Simulation summary

PET-OMat-S (machine-learned potential) run on CaLa2Se3 in P-3m1 (remark: without LO-TO splitting) finished: top zone-centre optical mode = 185 cm-1
SevenNet-0 (machine-learned potential) run on Au2POF5 in Imm2, lattice parameters set to Ag2POF5 values (remark: without LO-TO splitting) finished: top zone-centre optical mode = 786 cm-1
PET-MAD-S 1.6 (machine-learned potential) run on Sr3BiBr3 in Pm-3m (remark: without LO-TO splitting) finished: top zone-centre optical mode = 153 cm-1
SevenNet-0 (machine-learned potential) run on LaZnAl in Imm2 (remark: without LO-TO splitting) finished: top zone-centre optical mode = 223 cm-1
PBEsol+SOC run on BaAu2 in P6/mmm (remark: without LO-TO splitting) finished: top zone-centre optical mode = 114 cm-1
HISS run on TiNbGe4 in F222 (remark: without LO-TO splitting) finished: top zone-centre optical mode = 297 cm-1
PBEsol run on CsAlSbH in R3m (remark: without LO-TO splitting) finished: top zone-centre optical mode = 1567 cm-1
HSE06 run on ScPb in Cmcm (remark: without LO-TO splitting) finished: top zone-centre optical mode = 208 cm-1